Computed values

Task: estimate the LAK on r²SCAN geometries result for an In atom (bonded to 5 O and 1 H; to 5 O without the defect; 2.06 Å from the defect) at interstitial H (charge -1; as H on metal; nearest metals In at 1.9 Å, In at 2.1 Å, In at 2.8 Å, In at 2.8 Å and Zn at 2.9 Å) in amorphous InGaZnO4 of low density (4.75 g/cm³) (remark: such values missed their lab check, which had only other elements; a learned potential made the glass; the structure isn't a minimum in HSE06; usually not the lowest form at this charge).
Answer: ¹¹⁵In quadrupole coupling C_Q (eQV_zz/h) 209 MHz